With WC, we obtain for the (101̄1) Li₄BaAs₂ surface (R3̄m, #166) (11.4 Å film) an ionization energy of 2.96 eV.
Calculations on N substituting for C (site 2 of 3) in TiTa2V3C3 (P3m1) (8.33% N) with TASK yield a density of states within about 0.4 eV of the Fermi level of 0.475 states/eV per atom.
With r2SCAN, we obtain for TiRhCu₂ (P4/mmm, #123) a lattice constant a of 3.620 Å and a lattice constant c of 3.998 Å.
With rev-vdW-DF2, we obtain for a free-standing 2D crystal of Sr₂FeO₃Br (P4/nmm, #129) (1 layer) a net magnetic moment of 0.60 μB/atom.
Calculations on the (110) TaW₅ surface (C2/m, #12) (9.0 Å film) with HSE06 yield a density of states within about 0.2 eV of the Fermi level of 0.588 states/eV per atom.
Calculations on the (112̄0) face of CsSrBr₃ (cesium strontium bromide) (R3c, #161) (12.5 Å film) with r2SCAN yield an electron affinity of 1.94 eV.
Calculations on CdHg₃Zn₂Te₆ (Pm, #6) with HSE06 yield a calculated widest gap near the Fermi level of 0.725 eV and a calculated gap between filled and empty levels of 0.725 eV.
Calculations on a neutral Cd vacancy in Rb2MgCdF6 (P4/mmm) (40-atom cell) with PBEsol (remark: doubtful: the moment doesn't fit the electron count, so bands are partly filled on this k-mesh) yield a net spin moment of the cell of 1.334 μB and a largest spin moment on one atom of 0.198 μB.